DFT results

triclinic Mn₃PaO₆ (#1) by r2SCAN+U -> nearest neighbours (Mn–O) 1.94 Å, nearest neighbours (Pa–O) 2.11 Å